With LDA, we obtain for ordered In₀.₅Ga₀.₅Se (space group P6̄m2) a formation enthalpy of -0.51 eV/atom.